Calculated properties

r2SCAN ΔSCF run on amorphous InGaZnO4, O atom (neighbours Ga at 1.90 Å (which has 5 O), In at 2.09 Å (6 O), In at 2.10 Å (5 O); 2.55 Å from the defect) at an O vacancy (charge +2; the missing O was bonded to 2 In and 1 Zn; nearest metals Zn at 2.1 Å, In at 2.2 Å, In at 2.4 Å, Ga at 3.1 Å and Ga at 3.4 Å) (remark: not checked against measurements; a learned potential made the glass; without the cell's charged background, about 0.2 eV higher per unit of positive charge) finished: core-level O 1s binding-energy shift (relative to its element's mean in the defect-free film) = -0.10 eV
transition-state theory on HSE06-D3(BJ)//r2SCAN+rVV10 run on amorphous Si3N4 with 4.3 NH2 and 4.3 NH per nm², reaction N-H* + MoO2Cl2 → N-MoO2Cl* + HCl at a full inhibitor layer of acetic acid (bound by AcOH + NH2* → C2H3O2* + NH3; 4.3 per nm²), less one molecule per cell,, 1.16 nm² cell, gas at 10 Pa (remark: not checked against measurements; its edge-sharing tetrahedra may be unusually reactive; one patch of a glass that a learned potential made; the slab has a lower form; with estimated vibrations) finished: Arrhenius activation energy of the reaction from the adsorbed state (400 °C) = 1.18 eV, log10 of the rate constant of the reaction from the adsorbed state in s⁻¹ (400 °C) = 4.4, log10 of the reverse rate constant in s⁻¹ (400 °C) = 10.0, Arrhenius activation energy of desorption of the gaseous product (400 °C) = 0.37 eV, log10 of the rate constant of desorption of the gaseous product in s⁻¹ (400 °C) = 12.7, log10 of the reaction probability per collision (400 °C) = -2.8
transition-state theory on ωB97M(2)//PBE0-D3(BJ) run on the gas-phase reaction W(OiPr)6 + NH3 → W(NH2)(OiPr)5 + iPrOH (remark: not checked against measurements; the barrier from the reactants' complex may be much higher) finished: log10 of the rate per molecule in s⁻¹ under 100 Pa of the co-reactant (200 °C) = -11.6, log10 of the rate per molecule in s⁻¹ under 100 Pa of the co-reactant (300 °C) = -9.2, log10 of the rate per molecule in s⁻¹ under 100 Pa of the co-reactant (400 °C) = -7.5
ωB97M-V/SMD//B3LYP-D4 with 12 explicit outer waters run on aqueous half-reaction [Sn(OH)3(H2O)3]⁺ + 2 H⁺ + 2 e⁻ ⇌ [Sn(OH)(H2O)3]⁺ + 2 H2O (remark: the method's mean absolute error on like measurements is 0.19 V; a structure keeps a stray imaginary mode) finished: standard reduction potential vs SHE = 0.11 V
ωB97M-V//ωB97X-D3(BJ) run on gas-phase dissociative ionization e⁻ + WEtF5 → WF5⁺ + C2H5 + 2 e⁻ (remark: not checked against measurements) finished: thermochemical threshold energy at 0 K = 11.03 eV
r2SCAN ΔSCF on r2SCAN+rVV10 geometries run on bare CoSi2(111), ending in a Si-Co-Si trilayer, surface Co atom (bonded to 7 Si, and to Ge of the adsorbate; 0.5 Å below the adsorbate-free surface's top heavy atom) beside reacted GeH4 (split into GeH2 (on Co and Si) and 2 × H (on Si)), coverage 0.91 per nm² (remark: its lab check passed, but had no case like this; its calibration, in a metal, may not carry over; other products may be lower) finished: core-level Co 2p3/2 binding energy (from the Fermi level, calibrated to one measured line) = 778.64 eV
r2SCAN+rVV10//rev-vdW-DF2 run on decomposition AlH2I* → AlH2* + I* over Al-terminated γ-TiAl(110) (remark: this method puts whole depositions too far uphill; a bond is so stretched that an adsorbate may be little more than its pieces; the slab's lower magnetic state isn't used) finished: reaction energy (each species adsorbed separately) = 0.41 eV
r2SCAN+rVV10 run on one niobium atom on an unsupported 1H-MoS2 monolayer with two neighbouring sulfur vacancies on the upper side, landing site for approach from below (remark: this method missed its lab check) finished: height above the sheet's mid-plane = -3.16 Å
RPBE ΔSCF on r2SCAN+rVV10 geometries run on bare Cu(111), C atom (bonded to N, and to 3 Cu of the surface) of intact adsorbed CN, coverage 1.14 per nm² (remark: its lab check passed, but had no case like this) finished: core-level C 1s binding energy (from the Fermi level, calibrated to one measured line) = 283.98 eV
r2SCAN run on a-InGaZnO (In:Ga:Zn = 3:2:1), O atom (bonded to 3 In and 1 Ga; 2.46 Å from the defect) at interstitial H (charge -1; as a hydroxyl; nearest metals Zn at 2.3 Å, Ga at 2.5 Å, In at 2.7 Å, In at 2.7 Å and In at 2.7 Å) (remark: such values missed their lab check; a learned potential made the glass; it may ionize in a larger cell; metals trap two of the electrons, and in HSE06 such forms are almost never as stable as charge +1; includes a lasting rearrangement of the glass) finished: quadrupole coupling C_Q of ¹⁷O = -3.04 MHz, field-gradient asymmetry η = 0.52
r2SCAN ΔSCF on r2SCAN+rVV10 geometries run on dried amorphous SiO2, with strained, exposed Si and 1.4 free OH per nm², C atom (bonded to 3 H and Si; C-Si 1.86 Å; one of 2 alike) of intact adsorbed SiMe3(NMe2), coverage 0.69 per nm² (remark: its lab check passed, but had no case like this; one small patch, and a learned potential made the glass; the surface is metastable, as it has a lower form) finished: core-level C 1s binding energy (from the vacuum level of the adsorbate-free surface, calibrated to one measured line) = 290.46 eV
RPBE//rev-vdW-DF2 run on AlCpCl adsorbed on Al-terminated RuAl(100) (remark: the same calculation in rev-vdW-DF2 missed its lab check) finished: formation energy (against Al(s), CH4(g), HCl(g) and H2(g)) = 5.15 eV
LAK on r2SCAN geometries run on amorphous In-Ga-Zn oxide (In:Ga:Zn = 1:1:2), O atom (bonded to 2 In and 1 Ga; 2.84 Å from the defect) at an O vacancy holding one H (charge +1; as H on metal; the missing O was bonded to 3 In and 1 Zn; nearest metals Zn at 1.9 Å, In at 2.2 Å, In at 2.3 Å, In at 2.7 Å and Zn at 3.6 Å) (remark: such values missed their lab check; a learned potential made the glass; includes a lasting rearrangement of the glass) finished: quadrupole coupling C_Q of ¹⁷O = 4.99 MHz
PBE0-D3(BJ)//ωB97X-D3(BJ) run on gaseous CaMe, name: methylcalcium (remark: not checked against measurements) finished: vertical ionization energy = 5.52 eV, adiabatic ionization energy = 5.49 eV, vertical electron affinity = 0.80 eV, adiabatic electron affinity = 0.84 eV, anion vertical detachment energy = 0.83 eV
PBEsol run on Si0.5Ge0.5(001)-(2×1) with all other surface sites capped by H, band of the antisymmetric deformation of SiH3 bonded to Si (4 modes per cell) at the reacting site after the step Si2H6(g) → SiH3* + SiH3* (at the two atoms of one dimer (bare Si and bare Si)), 2.5 nm² supercell (remark: not checked against measurements; the product may have lower forms) finished: infrared intensity (per cell, field normal to the surface) = 3.2 km/mol
ωB97M-V/SMD//B3LYP-D4 run on HF2⁻-mediated Si–O bond scission in aqueous Si(OH)3-OSn(OH)3 (a molecular model of tin silicate), plus 3 explicit H2O, etchant conc. 1 M, proceeding associatively (remark: this method missed its lab check; includes the metal's uptake of water; the metal may hold too few waters; forms with a further bridge, which can be much lower, were left out) finished: Gibbs energy of the fourth transition state relative to the separated reactants (Si-O breaks and H transfer, 25 °C) = -23.6 kJ/mol, Gibbs energy of the product complex relative to the separated reactants (25 °C) = -56.1 kJ/mol
LAK on r2SCAN geometries run on a-In-Ga-O (cation ratio In:Ga = 3:1), Ga atom (bonded to 4 O at 1.81 to 1.91 Å) (the lower in coupling of 2 such), non-defective cell, melt-quench realization 2 (remark: such values missed their lab check; a learned potential made the glass) finished: quadrupole coupling C_Q of ⁷¹Ga = 13.8 MHz
optB88-vdW//rev-vdW-DF2 run on dissociation step *Rh(C2H5)Cl2 → *RhCl2 + *C2H5 on the (111) facet of Rh (remark: this method puts whole depositions too far uphill) finished: reaction energy (each species adsorbed separately) = -0.06 eV
rev-vdW-DF2 run on SiF4 adsorbate on Ru/Si-terminated RuSi(110) in the CsCl structure (remark: this method missed its lab check on binding energies) finished: harmonic free energy of adsorption at 10 Pa (200 °C) = 0.87 eV, harmonic free energy of adsorption at 10 Pa (300 °C) = 1.08 eV, harmonic free energy of adsorption at 10 Pa (400 °C) = 1.28 eV
HSE06+D3(BJ)//r2SCAN+rVV10 run on isolated Ag atom on a single WS2 layer, unreacted adsorbed state (remark: the same calculation in r2SCAN+rVV10 missed its lab check) finished: binding energy against the free atom (positive if bound) = 0.71 eV
harmonic transition-state theory on r2SCAN+rVV10//rev-vdW-DF2 run on CH3O* → HCHO* + H* on the Al-terminated Al3Ti(110) surface (remark: the same calculation in rev-vdW-DF2 missed its lab check on barriers) finished: log10 of the forward rate constant in s⁻¹ (200 °C) = -2.3, log10 of the forward rate constant in s⁻¹ (300 °C) = 0.2, log10 of the forward rate constant in s⁻¹ (400 °C) = 2.0, log10 of the backward rate constant in s⁻¹ (300 °C, per site at unit coverages) = 8.5
B3LYP-D4/C-PCM run on TS3 for Si–N cleavage in Si(NH2)F2-NHSiH3 (Si3N4 cluster model) by H3PO4 in water, 3 further explicit waters, etchant at 1 mol/L, associative path; at this point: H transfer finished: Si-N distance (bond to the leaving group) = 1.840 Å, magnitude of the imaginary frequency = 423 cm-1
r2SCAN run on a-In-Ga-O (cation ratio In:Ga = 1:1), Ga atom (bonded to 4 O; to 5 O without the defect; 3.62 Å from the defect) at an O vacancy holding two H (charge +2; as one H on metal and a hydroxyl; the missing O was bonded to 1 In and 2 Ga; nearest metals Ga at 1.8 Å, Ga at 1.9 Å, In at 2.4 Å, Ga at 3.4 Å and In at 3.8 Å) (remark: such values missed their lab check; a learned potential made the glass) finished: quadrupole coupling C_Q of ⁷¹Ga = 13.6 MHz, field-gradient asymmetry η = 0.80
r2SCAN-D4//PBE0-D3(BJ) run on gas-phase reaction [BEt3]2 → 2 BEt3 (remark: not checked against measurements; the dimer is a loose pair) finished: dissociation enthalpy at 298 K = 16.7 kJ/mol
rev-vdW-DF2 run on Al grown pseudomorphically on Au(100) (remark: the same calculation in r2SCAN+rVV10 missed its lab check on wetting) finished: energy per atom to add monolayer 1 from the unstrained bulk metal (negative if it wets) = -0.29 eV, energy per atom to add monolayer 2 from the unstrained bulk metal = -0.14 eV, energy per atom to add monolayer 3 from the unstrained bulk metal = 0.06 eV, change in surface energy from the first monolayer, against the bulk metal = -0.54 J/m², binding energy per atom of the first monolayer against free atoms (positive if bound) = 3.63 eV, energy per atom to bury the first monolayer under the substrate's top layer = -0.70 eV
DD-PBE0 on HSE06 geometries run on bixbyite Y2O3, vacancy-vacancy pair (V(O)–V(O)), charge -1, spin 1/2, about C2 symmetry, nucleus: O with 4 Y at 2.22 to 2.30 Å, 4.54 Å from the atom with the most spin, mean of 2 alike finished: isotropic ¹⁷O hyperfine coupling a = -6.51 MHz, axial ¹⁷O hyperfine coupling b (A∥ = a + 2b) = -1.53 MHz, quadrupole coupling eQVzz/h of ¹⁷O = -1.02 MHz, net spin on the atom (in its Voronoi cell) = 0.032 electrons
r2SCAN-D4//ωB97X-D3(BJ) run on the gas-phase dissociation GaBrI → GaI + Br (remark: not checked against measurements) finished: bond dissociation energy at 0 K = 1.91 eV
PBEsol on r2SCAN geometries run on an extra Ir atom in amorphous W2C, relaxed from the largest voids, mean over sites (remark: not checked against measurements; a learned potential made the glass; the glass settled further at some sites) finished: solution energy (against bulk Ir) = 0.42 eV
DD-PBE0 on HSE06 geometries run on h-BN, hydrogen-hydrogen pair (H(i)–H(i)), at the measured lattice, charge +1, spin 1/2, about Cs symmetry, nucleus: H with 1 B at 1.34 Å, part of the defect and with the most spin (remark: this charge is never the stable one) finished: isotropic ¹H hyperfine coupling a = 747 MHz, axial ¹H hyperfine coupling b (A∥ = a + 2b) = 11.7 MHz, net spin on the atom (in its Voronoi cell) = 0.346 electrons
r2SCAN-D4//ωB97X-D3(BJ) run on dissociative ionization of gaseous C3H6 to C2H3⁺ + CH3 + 2e⁻ by electron impact, parent molecule: propene finished: thermochemical threshold energy at 0 K = 12.71 eV
HSE06 run on monoclinic HfO2, substitutional phosphorus impurity at the hafnium site (P(Hf)) finished: distance from the P atom to its nearest neighbour, O (charge +1) = 1.53 Å, displacement of the P atom from the lattice site (charge +1) = 0.67 Å, distance from the P atom to its nearest neighbour, O (charge -1) = 1.63 Å, displacement of the P atom from the lattice site (charge -1) = 0.59 Å
PBEsol on r2SCAN+rVV10 geometries run on free-standing (-111) slab of monoclinic (P21/c) ZrO2 with 6 cation layers, bare, doped with 1 Ge for Zr per 44 Å² cell, dopants in the outermost cation layer (remark: the same calculation in r2SCAN+rVV10 missed its lab check) finished: segregation energy from the film's middle (negative if favorable) = -0.511 eV per Ge